{"compound": "Nb₂HfGe(001) slab", "space_group": "Cmcm", "system": "4.1 Å film", "method": "DFT-r2SCAN", "density of states N(E) averaged over approximately EF ± 0.2 eV [states/eV per atom]": 1.023}
{"compound": "SnRh₂Y₃", "system": "(101) surface slab, about 10 Å thick (on the ordered crystal's own axes)", "method": "DFT-HSE06", "density of states N(E) averaged over approximately EF ± 0.2 eV [states/eV per atom]": 0.421}
{"compound": "Ta4Mo", "system": "(100) film, about 11 Å thick ({210} on the underlying cubic axes), with Zr for the outermost Ta", "method": "WC", "density of states N(E) averaged over approximately EF ± 0.2 eV [states/eV per atom]": 1.174}
{"compound": "Al₃IrCa₃Si₂", "system": "(101̄0) surface slab, about 12 Å thick (on the ordered crystal's own axes)", "method": "DFT-HSE06", "density of states N(E) averaged over approximately EF ± 0.2 eV [states/eV per atom]": 0.468}